DFT results

crystal	space group	system	method	remark	result
GdSI	-	S-site Bi (Bi_S) in a sheet, 1 in 12	r²SCAN	-	largest spin moment on one atom 7.029 μB
intermetallic TaNb2W8	#12	-	N12	-	density of states within about 0.4 eV of the Fermi level 0.450 states/eV per atom
Li3AcP2 (lithium actinium phosphide)	#164	-	r²SCAN	-	calculated band gap 1.05 eV
A15 Nb3Pt	-	Pt-site Lu (Lu_Pt), 1 in 8	r²SCAN-L	doubtful: it includes the strain energy of another functional's geometry	substitution energy 2.70 eV